Crystal & Symmetry & Theory & Formation energy [eV atom⁻¹] & expt. \\
\hline
RbNbSe2 & P63/mmc & r²SCAN+rVV10 & -1.16 & - \\
YBi(BO3)2 & R-3 & r2SCAN & -2.66 & - \\
orthorhombic selenium(IV) oxide (SeO$_2$) & Ama2, #40 & r²SCAN+rVV10 & -0.75 & SeO2 (P42/mbc): formation enthalpy = -225.1 kJ/mol, or -0.77767 eV/atom (298 K) \\
tetragonal YAgTe$_2$ & P$\bar{4}$2$_1$m, #113 & r2SCAN & -1.09 & - \\
orthorhombic Pt$_2$NiGa & Fmmm, #69 & r2SCAN & -0.47 & - \\
monoclinic Ba$_2$BeSiO$_2$N$_2$ & C2/m, #12 & r²SCAN+rVV10 & -2.19 & - \\
orthorhombic germanium oxide (GeO$_2$) & Pnma, #62 & r2SCAN & -1.74 & GeO2 (phase not stated): formation enthalpy = -580 kJ/mol (298 K) \\
wurtzite zinc telluride & - & r2SCAN & -0.56 & ZnTe (zincblende (B3), F-43m): formation enthalpy = -120 kJ/mol (298 K) \\